Computed values

We ran harmonic transition-state theory on r2SCAN+rVV10//rev-vdW-DF2 on the H2O* + O* → 2 OH* reaction on rhodium (111) predosed to 11.9 O per nm² (in-plane cell area 1.01 nm²) (remark: the same calculation in rev-vdW-DF2 missed its lab check on clean surfaces' barriers; the layer rearranges into a higher form than its reference, and a lower one may exist; the slab's lower magnetic state isn't used) and found that its log10(k_f/s⁻¹) at 200 °C, per site at unit coverages is 3.6, its log10(k_f/s⁻¹) at 300 °C, per site at unit coverages is 5.2, its log10(k_f/s⁻¹) at 400 °C, per site at unit coverages is 6.3 and its log10 of the site-normalized backward rate constant in s⁻¹ at unit coverages, 300 °C is 13.1.
We ran harmonic transition-state theory on optB88-vdW//rev-vdW-DF2 on CHCHCCCHCHC(ads) → CCHCHCC(ads) + C2H2(ads) on Ir(100) (remark: the same calculation in rev-vdW-DF2 missed its lab check on barriers) and found that its log10 of the rate constant of the forward reaction in s⁻¹ at 200 °C is -0.9, its log10 of the rate constant of the forward reaction in s⁻¹ at 300 °C is 1.6, its log10 of the rate constant of the forward reaction in s⁻¹ at 400 °C is 3.3 and its log10 of the site-normalized backward rate constant in s⁻¹ at unit coverages, 300 °C is 0.4.
We ran harmonic transition-state theory on optB88-vdW//rev-vdW-DF2 on H atom transfer from adsorbed CH3CH(CH3)NH to the Al-terminated Ni2Al3(10-11) surface, leaving CH3CH(CH3)N* (remark: the same calculation in rev-vdW-DF2 missed its lab check on barriers) and found that its log10 of the rate constant of the forward reaction in s⁻¹ at 200 °C is -0.8, its log10 of the rate constant of the forward reaction in s⁻¹ at 300 °C is 1.7, its log10 of the rate constant of the forward reaction in s⁻¹ at 400 °C is 3.4 and its log10 of the site-normalized backward rate constant in s⁻¹ at unit coverages, 300 °C is -0.7.
When the reaction HfH(NH2)(Cp)* → HfH(Cp)* + NH2* on Hf/N-terminated HfN(100) is calculated with harmonic transition-state theory on optB88-vdW//rev-vdW-DF2 (remark: the same calculation in rev-vdW-DF2 missed its lab check on barriers), the log10 of the rate constant of the forward reaction in s⁻¹ at 200 °C is -0.3, the log10 of the rate constant of the forward reaction in s⁻¹ at 300 °C is 2.0, the log10 of the rate constant of the forward reaction in s⁻¹ at 400 °C is 3.6 and the log10 of the site-normalized backward rate constant in s⁻¹ at unit coverages, 300 °C is 10.2.